- wurtzite indium monoarsenide (space group P63mc, #186): r2SCAN meta-GGA compression modulus 58 GPa [lab value: InAs (F-43m): bulk modulus 58 GPa (300 K)]
- Co6Mg3AlSi2 (space group Immm, #71): MS0 formation energy per atom -0.29 eV atom⁻¹
- Na2TlInS4 (space group P2/m), Hg substituting for Tl, 1 in 4: PET-OMat-S (machine-learned potential) ΔE_sub 0.96 eV
- MgMn2Cl6 (space group C2/m, #12), atomically thin sheet, number of layers: 2: r2SCAN meta-GGA (remark: not the ground state) maximum spin magnetic moment on a single atom 4.568 Bohr magnetons